Calculations on CdCN2 (space group R-3m) with r²SCAN (remark: without LO-TO splitting) yield a highest-frequency Γ mode without LO–TO splitting of 2074 cm^-1.
Calculations on SnGeSi$_{4}$ (space group Imm2) with PET-OMat-S (machine-learned potential) yield a modulus of rigidity (Hill average) of 44.79 GPa, a modulus of elasticity (Hill average) of 110.7 GPa, a ν$_{H}$ of 0.236, an estimated Vickers hardness (empirical correlation) of 6.764 GPa, a speed of sound (longitudinal, polycrystalline) of 5.983 km/s and a transverse acoustic velocity v$_{T}$ in polycrystalline form of 3.517 km/s.